Computed values

Within SCAN, rhombohedral Rh3 Te2 (R32) is found to have a mean density of states in a window of roughly ±0.2 eV centred on E_F of 0.570 states/eV per atom.
Ti2Ru2In (P4/mbm) was studied in r2SCAN, where its enthalpy of formation equals -0.39 eV atom⁻¹.
Within PBEsol, trigonal Cr2 Fe1 O8 Sr1 (P3̄m1) (uniaxial strain ε = -2% along [112̄0]) is found to have a mean density of states in a window of roughly ±0.4 eV centred on E_F of 0.256 states/eV per atom, a spin polarization around the Fermi energy of -97.77 %, a highest spin moment of any atom of 3.410 μ_B, a strain energy of 1.403 meV/atom and a uniaxial stress (tension positive) of -1.648 GPa.
orthorhombic O4 W1 Y1 (Cmmm) (+3% biaxial strain parallel to (010)) was studied in r2SCAN, where its cell length a equals 7.011 Å, its lattice constant b equals 6.852 Å, its cell parameter along the c axis equals 3.404 Å, its volumetric mass density equals 6.839 g/cm3, its mean NN distance equals 2.024 Å and its shortest center-to-vertex distance in the W coordination polyhedron equals 1.918 Å.
Within PBEsol, monoclinic C3 Nb2 Zr2 (C2/m) is found to have a mean density of states in a window of roughly ±0.2 eV centred on E_F of 0.305 states/eV per atom.
Within HISS, monoclinic C₇H₃IN₄ (P2₁) (P = 3 GPa) is found to have a calculated E_g (direct) of 3.680 eV and a harmonic mean of the directional hole effective masses of 1.235 m_0.
Within r2SCAN, GdAgOSe (P4/nmm) is found to have a harmonic mean of the directional hole effective masses of 0.496 m_0, a G_H of 38.49 GPa, a Hill-averaged Young's modulus of 99.76 GPa, an elastic stiffness constant C11 of 158.5 GPa, an elastic stiffness constant C12 of 62.14 GPa and an elastic stiffness constant C13 of 51.16 GPa.
tetragonal Au1 Cs5 O2 Se1 (P4/mmm) was studied in MACE-MPA-0 (machine-learned potential), where its G_H equals 8.23 GPa, its Hill-averaged Young's modulus equals 21.26 GPa, its elastic stiffness constant C11 equals 31.76 GPa, its elastic stiffness constant C12 equals 9.22 GPa, its elastic stiffness constant C13 equals 8.09 GPa and its elastic stiffness constant C33 equals 39.93 GPa.